{"formula": "Al3O4F", "sg": "R-3", "xc": "r2SCAN+rVV10", "net spin moment [μB per atom]": 0.00}
{"formula": "InIr2Sr2", "sg": "C2/c", "xc": "r²SCAN", "net spin moment [μB per atom]": 0.00}
{"formula": "HfThN2H2", "sg": "I-42d", "xc": "r2SCANh", "net spin moment [μB per atom]": 0.00}
{"formula": "wurtz-stannite ZnCu2SiS4", "xc": "r2SCAN+rVV10", "net spin moment [μB per atom]": 0.00}
{"formula": "Sr2LuTa3O11", "sg": "P21/m", "xc": "HSE", "net spin moment [μB per atom]": 0.00}
{"formula": "RaCdSiTe4", "sg": "P2", "xc": "HSE06+D3", "net spin moment [μB per atom]": 0.00}
{"formula": "CoSr2SbO6", "sg": "P-1", "xc": "r²SCAN", "net spin moment [μB per atom]": 0.00}
{"formula": "low-BaSi2O5", "xc": "r²SCAN", "net spin moment [μB per atom]": 0.00}
{"formula": "ReZrSi", "sg": "I4/mmm", "xc": "GGA-PBE", "net spin moment [μB per atom]": 0.00}
{"formula": "SbBO3", "sg": "R3c", "xc": "r2SCAN+D4", "net spin moment [μB per atom]": 0.00}
{"formula": "CuMo4As4", "sg": "I4/m", "xc": "r²SCAN", "net spin moment [μB per atom]": 0.00}
{"formula": "Rh5MnMg2B2", "sg": "P4/mbm", "xc": "r²SCAN", "net spin moment [μB per atom]": 0.00}
{"formula": "TaAgI6", "sg": "C222_1", "xc": "r2SCAN+rVV10", "net spin moment [μB per atom]": 0.00}
{"formula": "Ca2PdI2", "sg": "P-3m1", "xc": "r2SCAN+rVV10", "net spin moment [μB per atom]": 0.00}
{"formula": "MoI3Cl6", "sg": "R-3", "xc": "r2SCAN+U+rVV10", "net spin moment [μB per atom]": 0.00}
{"formula": "LaNi5P3", "sg": "Cmcm", "xc": "r2SCAN+rVV10", "net spin moment [μB per atom]": 0.00}